Computed values

* CrRu4Ga2Al (I41/amd, tetragonal): PBEsol+DMFT at 600 K with a fixed double counting, paramagnetic energy gap from paramagnetic DMFT 0.0 eV, effective mass enhancement from dynamical mean-field theory 2.00, instantaneous on-site magnetic moment m_inst (DMFT) 2.58 Bohr magnetons, long-lived local magnetic moment (DMFT) 1.90 Bohr magnetons
* ZrO2(CO2) (C2): r2SCAN+rVV10 ρ 3.70 g/cm^3, energy above the convex hull of competing phases 43 meV/atom, cohesion energy 6.73 eV/atom
* PdAs2S4 (P3, trigonal): r2SCAN+rVV10 atomic volume 25.2 Å³ per atom
* HfVO3 (P63/mmc, hexagonal): r2SCAN+U shear elastic modulus 63 GPa, Young modulus 167 GPa
* Be6Al2O9 (P-31m), (10-10) surface: DFT-r2SCAN specific surface energy 1.52 J m-2
* MgTi(BO3)2 (R-3, rhombohedral): r2SCAN+U ΔHf -2.97 eV/atom
* (100) Cu2GeSb2S6 surface (P-42c, tetragonal): r2SCAN+rVV10 specific surface energy 0.41 J m-2
* Mn2FeCo (C2/m, monoclinic): DFT-r2SCAN highest magnetic moment on any atom 3.37 Bohr magnetons, magnetization 0.00 T, absolute value of the spin polarization at EF 0.00 %, FM stabilisation energy against the most favourable competing order -127 meV per magnetic atom
* Cu3NbO4 (I-42m, tetragonal): DFT-r2SCAN atomic volume 12.4 Å³ per atom
* SrTiInSi2 (P-1, triclinic): DFT-r2SCAN ρ 4.63 g/cm^3, energy above the convex hull of competing phases 87 meV/atom, cohesion energy 4.19 eV/atom, D(EF) 0.30 per eV per atom
* CoGeS4 (P-1, triclinic): r2SCAN+rVV10 net spin moment 0.00 μB/atom
* Sc2Mn2CoGa (C2/m, monoclinic): DFT-r2SCAN bulk modulus B 94 GPa
* Ni7Fe10O24 (P-1, triclinic): DFT-r2SCAN ρ 5.37 g/cm^3, energy above the convex hull of competing phases 23 meV/atom, cohesion energy 5.06 eV/atom, D(EF) 0.20 per eV per atom
* SbS2F6 (P-1, triclinic): r2SCAN+rVV10 ρ 3.74 g/cm^3, energy above the convex hull of competing phases -8 meV/atom, cohesion energy 3.47 eV/atom
* In2VAsSe6 (P1, triclinic): r2SCAN+rVV10 calculated band-gap energy 0.00 eV
* Cu3PS4 (copper thiophosphate) (I-42m, tetragonal), spin-restricted: r2SCAN+rVV10 ΔHf -0.37 eV/atom
* PtGe3 (Im-3, cubic): DFT-r2SCAN ρ 8.48 g/cm^3, energy above the convex hull of competing phases 130 meV/atom, cohesion energy 4.45 eV/atom, D(EF) 0.53 per eV per atom
* ZnSi3P2 (I-4m2): LAK ΔHf -0.24 eV/atom
* Zr18Mo8NiSi (P-6m2, hexagonal): DFT-r2SCAN bulk modulus B 132 GPa
* Sc2NiCu (P21/m): DFT-r2SCAN net spin moment 0.00 μB/atom
* (110) HfTi2O6 surface (C2/m, monoclinic): DFT-r2SCAN (remark: perhaps lowered by a distortion) specific surface energy 0.91 J m-2
* (102) MnFePd2 surface (P4/mmm, tetragonal): DFT-r2SCAN electron work function 4.59 eV
* CoTiO3F (Cc, monoclinic): r2SCAN+U ρ 4.57 g/cm^3, energy above the convex hull of competing phases 83 meV/atom
* ErCoGe (P63mc, hexagonal): DFT-r2SCAN bulk modulus B 95 GPa
* V2OCl4 (P21/m): r2SCAN+U+rVV10 calculated band-gap energy 0.93 eV
* PtInS4 (P2/m, monoclinic): r2SCAN+rVV10 atomic volume 20.4 Å³ per atom
* TeSe2 (P31, trigonal): r2SCAN+D4 ΔHf 0.00 eV/atom
* Zn2TiTe4 (Pm): r2SCAN+rVV10 ΔHf -0.62 eV/atom
* (011) ZrTiCr2Ge2 surface (Pmc21, orthorhombic): DFT-r2SCAN specific surface energy 1.88 J m-2
* SrSc2IrO6 (R3, rhombohedral): DFT-r2SCAN (remark: the magnetic order is undecided) highest magnetic moment on any atom 0.61 Bohr magnetons, magnetization 0.10 T, absolute value of the spin polarization at EF 89 %, FM stabilisation energy against the most favourable competing order 0.0 meV per magnetic atom
* Ni5AlP (P4/mmm, tetragonal): DFT-r2SCAN net spin moment 0.00 μB/atom
* ilmenite-type NiMnO3 (R-3), start: HSE06: spin-polarised G0W0 from HSE06 (with r2SCAN+U's spin-orbit coupling added) Eg (HSE06+G0W0+SOC) 3.47 eV, conduction-band-edge exchange splitting ΔEex (G₀W₀/HSE06 + SOC) 0.27 eV, offset of the lowest unoccupied d level above the conduction band edge from HSE06-based G₀W₀ including spin-orbit coupling 0.00 eV